First-principles data

monoclinic Cd2ZnCl6 (C2/m), 2D slab, 1-layer-thick film
functional: HSE06@PBE
calculated smallest direct gap: 5.373 eV

orthorhombic TlVO3 (Pbcm)
functional: DFT-r2SCAN
calculated smallest direct gap: 3.155 eV

monoclinic ordered Hf0.5Ti0.5O2 (P2/c)
functional: DFT-HSE06
calculated smallest direct gap: 4.572 eV

hexagonal HfC(10-10) surface (P63mc), 9.8 Å thick film
functional: DFT-HSE06
remark: doubtful: the step to a band edge, which was taken from another method's bands, may not hold here
calculated smallest direct gap: 0.578 eV

monoclinic Ga3PAsSb(010) surface (Cm), 4.1 Å thick film
functional: DFT-PBEsol
calculated smallest direct gap: 1.549 eV

GaP(110) surface, 7.8 Å thick film
functional: DFT (LDA)
calculated smallest direct gap: 1.738 eV
experiment: bulk GaP (F-43m): smallest direct gap = 2.78 eV (298 K, at zone centre)

monoclinic ordered Al0.5Ga0.5Cl3 (C2), 2D slab, 2L
functional: DFT (LDA)
calculated smallest direct gap: 3.704 eV

theta-Al2O3(100) surface, 17.4 Å thick film
functional: DFT-PBEsol
calculated smallest direct gap: 4.323 eV
experiment: bulk Al2O3 (α, R-3c): band gap = 8.8 eV (300 K)